Calculated properties

With r²SCAN, we obtain for CoZr4S8 (C2/m) a stiffness coefficient c$_{11}$ of 90.5 GPa, a stiffness coefficient c$_{12}$ of 27.3 GPa, a stiffness coefficient c$_{13}$ of 25.2 GPa, a stiffness coefficient c$_{22}$ of 146 GPa, a stiffness coefficient c$_{23}$ of 34.4 GPa and a stiffness coefficient c$_{33}$ of 147 GPa.
Calculations on Ca6MnN5 (P63/mcm) with r2SCAN shifted to the HSE06 gap yield an ordinary refractive index at 589 nm of 2.44 and a refractive index along the c axis at 589 nm of 2.58.
With r2SCAN+U, we obtain for Ca$_{2}$LaMn$_{4}$AmO$_{12}$ (Pm, monoclinic) an average atomic basin volume of calcium from Bader analysis of 11.4 Å^3, an average atomic basin volume of lanthanum from Bader analysis of 16.8 Å^3, an average atomic basin volume of manganese from Bader analysis of 7.0 Å^3, an average atomic basin volume of americium from Bader analysis of 16.1 Å^3 and an average atomic basin volume of oxygen from Bader analysis of 11.7 Å^3.
With HSE, we obtain for NaBa$_{4}$Bi$_{3}$O$_{12}$ (sodium barium bismuth oxide) (Im$\bar{3}$m, cubic) a calculated energy gap of 2.09 eV.
With r2SCAN+U, we obtain for cesium ferrate (Pnma, orthorhombic) a μ_0M_s of 0.16 T.
Calculations on the Hf-Rh-Ir-Al compound Hf$_{3}$RhIr$_{2}$Al$_{3}$ (P$\bar{6}$2m, hexagonal) with r²SCAN yield a formation energy per atom of -0.98 eV atom⁻¹.
Calculations on the La-Co-Cu-Ag compound La$_{2}$CoCuAg (P2$_{1}$/m, monoclinic) with r²SCAN yield a DOS at the Fermi level of 0.70 per eV per atom.
With r2SCAN+rVV10, we obtain for Rb$_{4}$La$_{3}$PuSe$_{8}$ (rubidium lanthanum plutonium selenide) (R$\bar{3}$m, rhombohedral) a formation energy per atom of -2.02 eV atom⁻¹.